Simulation summary

When KNiAs [C2/m] is calculated with r2SCAN+rVV10, the K 3p orbital occupancy per atom is 6.0, the band center ε_3p − EF of occupied K states is -14.63 eV, the Ni 3d orbital occupancy per atom is 8.9, the band center ε_3d − EF of occupied Ni states is -1.94 eV, the As 4s orbital occupancy per atom is 1.7 and the band center ε_4s − EF of occupied As states is -11.12 eV.
When NaTl3Ce2S6 [C2/m] is calculated with r2SCAN+rVV10, the Tl 6s orbital occupancy per atom is 1.9, the Tl 6s-band center vs. VBM (occupied states) is -3.90 eV, the Tl 6p orbital occupancy per atom is 0.9, the Ce 5d orbital occupancy per atom is 2.1, the Ce 4f orbital occupancy per atom is 1.0 and the Ce 4f-band center vs. VBM (occupied states) is -1.02 eV.
We ran r2SCAN on ScNiSn2 [Cmcm] and found that its Sn 5p orbital occupancy per atom is 3.0 and its band center ε_5p − EF of occupied Sn states is -3.66 eV.
We ran r2SCAN on Ti5GaAl2 [I4/mmm] and found that its Ti 3d orbital occupancy per atom is 2.9, its band center ε_3d − EF of occupied Ti states is -1.26 eV, its Ga 4s orbital occupancy per atom is 1.2, its band center ε_4s − EF of occupied Ga states is -6.98 eV, its Ga 4p orbital occupancy per atom is 2.7 and its band center ε_4p − EF of occupied Ga states is -2.55 eV.
When orthorhombic SrCu5As3 [Cmcm] is calculated with r2SCAN, the Cu 3d orbital occupancy per atom is 9.7, the band center ε_3d − EF of occupied Cu states is -3.21 eV, the As 4s orbital occupancy per atom is 1.7, the band center ε_4s − EF of occupied As states is -11.60 eV, the As 4p orbital occupancy per atom is 4.3 and the band center ε_4p − EF of occupied As states is -3.79 eV.
When orthorhombic Sc2GaSb [Cmcm] is calculated with r2SCAN, the Sb 5s orbital occupancy per atom is 1.6, the band center ε_5s − EF of occupied Sb states is -9.49 eV, the Sb 5p orbital occupancy per atom is 4.0 and the band center ε_5p − EF of occupied Sb states is -2.61 eV.
When Ce3Nd4SmN8 [R-3m] is calculated with r2SCAN, the Ce 5d orbital occupancy per atom is 1.6, the band center ε_5d − EF of occupied Ce states is -2.88 eV, the Ce 4f orbital occupancy per atom is 1.0, the band center ε_4f − EF of occupied Ce states is -1.11 eV, the Nd 5d orbital occupancy per atom is 1.5 and the band center ε_5d − EF of occupied Nd states is -2.69 eV.
We ran r2SCAN on orthorhombic Rb2CdSiO4 [C222_1] and found that its O 2p orbital occupancy per atom is 5.3 and its O 2p-band center vs. VBM (occupied states) is -2.01 eV.
We ran r2SCAN on monoclinic Sr3Cu4Zn2 [C2/m] and found that its Cu 3d orbital occupancy per atom is 9.8, its band center ε_3d − EF of occupied Cu states is -3.05 eV, its Zn 3d orbital occupancy per atom is 10 and its band center ε_3d − EF of occupied Zn states is -7.34 eV.
When monoclinic Sc7Ru3 [C2/m] is calculated with r2SCAN, the Sc 3d orbital occupancy per atom is 1.8, the band center ε_3d − EF of occupied Sc states is -1.61 eV, the Ru 4d orbital occupancy per atom is 7.6 and the band center ε_4d − EF of occupied Ru states is -2.00 eV.
When hexagonal YNi2Ga3 [P6/mmm] is calculated with r2SCAN, the Y 4d orbital occupancy per atom is 2.1, the band center ε_4d − EF of occupied Y states is -2.77 eV, the Ni 3d orbital occupancy per atom is 8.9, the band center ε_3d − EF of occupied Ni states is -2.21 eV, the Ga 4s orbital occupancy per atom is 1.0 and the band center ε_4s − EF of occupied Ga states is -7.42 eV.
We ran r2SCAN on tetragonal YGa6 [P4/nbm] and found that its Y 4d orbital occupancy per atom is 2.1, its band center ε_4d − EF of occupied Y states is -2.56 eV, its Ga 4s orbital occupancy per atom is 1.0, its band center ε_4s − EF of occupied Ga states is -6.57 eV, its Ga 4p orbital occupancy per atom is 2.0 and its band center ε_4p − EF of occupied Ga states is -3.91 eV.
When triclinic C16H20N8O8Zn [P-1] is calculated with r2SCAN+rVV10, the Zn 3d orbital occupancy per atom is 10, the Zn 3d-band center vs. VBM (occupied states) is -4.74 eV, the C 2p orbital occupancy per atom is 2.5, the C 2p-band center vs. VBM (occupied states) is -5.78 eV, the O 2p orbital occupancy per atom is 4.9 and the O 2p-band center vs. VBM (occupied states) is -4.59 eV.
We ran r2SCAN on Ba2Pd6GeSb [C2/m] and found that its Ba 5p orbital occupancy per atom is 6.0, its band center ε_5p − EF of occupied Ba states is -13.60 eV, its Pd 4d orbital occupancy per atom is 9.5, its band center ε_4d − EF of occupied Pd states is -2.81 eV, its Ge 4s orbital occupancy per atom is 1.4 and its band center ε_4s − EF of occupied Ge states is -9.29 eV.
When monoclinic Ca8PdAu2 [C2/m] is calculated with r2SCAN, the Pd 4d orbital occupancy per atom is 9.7, the band center ε_4d − EF of occupied Pd states is -2.81 eV, the Au 5d orbital occupancy per atom is 9.8 and the band center ε_5d − EF of occupied Au states is -4.76 eV.
We ran r2SCAN on YPdGa [P-62m] and found that its Y 4d orbital occupancy per atom is 2.0, its band center ε_4d − EF of occupied Y states is -2.45 eV, its Pd 4d orbital occupancy per atom is 9.2, its band center ε_4d − EF of occupied Pd states is -3.61 eV, its Ga 4s orbital occupancy per atom is 1.2 and its band center ε_4s − EF of occupied Ga states is -6.41 eV.
We ran r2SCAN on V6Rh12Zn [R-3] and found that its V 3d orbital occupancy per atom is 3.8, its band center ε_3d − EF of occupied V states is -2.26 eV, its Rh 4d orbital occupancy per atom is 8.2, its band center ε_4d − EF of occupied Rh states is -3.15 eV, its Zn 3d orbital occupancy per atom is 10 and its band center ε_3d − EF of occupied Zn states is -7.14 eV.
We ran r2SCAN on orthorhombic Ti4CuO2 [Cmcm] and found that its Ti 3d orbital occupancy per atom is 2.9, its band center ε_3d − EF of occupied Ti states is -2.23 eV, its Cu 3d orbital occupancy per atom is 9.6, its band center ε_3d − EF of occupied Cu states is -3.92 eV, its O 2p orbital occupancy per atom is 4.9 and its band center ε_2p − EF of occupied O states is -7.74 eV.
When monoclinic La8Ni2Ru [C2/m] is calculated with r2SCAN, the La 5d orbital occupancy per atom is 2.2, the band center ε_5d − EF of occupied La states is -1.35 eV, the La 4f orbital occupancy per atom is 0.1, the band center ε_4f − EF of occupied La states is -1.39 eV, the Ni 3d orbital occupancy per atom is 8.8 and the band center ε_3d − EF of occupied Ni states is -2.01 eV.
When orthorhombic La2Pd2Pt6Sb [Amm2] is calculated with r2SCAN, the Pt 5d orbital occupancy per atom is 9.0, the band center ε_5d − EF of occupied Pt states is -3.21 eV, the Sb 5s orbital occupancy per atom is 1.5, the band center ε_5s − EF of occupied Sb states is -10.67 eV, the Sb 5p orbital occupancy per atom is 3.3 and the band center ε_5p − EF of occupied Sb states is -4.38 eV.
We ran r2SCAN on monoclinic ordered ZnTe0.5S0.5 [Cm] and found that its S 3p orbital occupancy per atom is 5.2 and its S 3p-band center vs. VBM (occupied states) is -3.43 eV.
When CsGdBeF6 [P21/m] is calculated with r2SCAN, the F 2p orbital occupancy per atom is 5.6 and the F 2p-band center vs. VBM (occupied states) is -1.48 eV.
When tetragonal Nb2RuPdSn2 [I-42d] is calculated with r2SCAN, the Sn 5s orbital occupancy per atom is 1.3, the Sn 5s-band center vs. VBM (occupied states) is -7.61 eV, the Sn 5p orbital occupancy per atom is 2.9 and the Sn 5p-band center vs. VBM (occupied states) is -2.56 eV.
We ran r2SCAN on ZrRh3B [Pm-3m] and found that its Zr 4d orbital occupancy per atom is 2.6, its band center ε_4d − EF of occupied Zr states is -3.49 eV, its Rh 4d orbital occupancy per atom is 8.3, its band center ε_4d − EF of occupied Rh states is -3.38 eV, its B 2p orbital occupancy per atom is 2.4 and its band center ε_2p − EF of occupied B states is -5.29 eV.